{"formula": "h-boron nitride", "case": "Se_N center", "xc": "DD-RSH-CAM", "closest selenium–boron distance, charge state +1 [Å]": 1.91, "displacement of Se from the lattice site in charge state +1 [Å]": 0.95, "closest selenium–boron distance, charge state 0 [Å]": 1.94, "displacement of Se from the lattice site in charge state 0 [Å]": 1.10, "closest selenium–boron distance, charge state -1 [Å]": 1.99, "displacement of Se from the lattice site in charge state -1 [Å]": 1.26}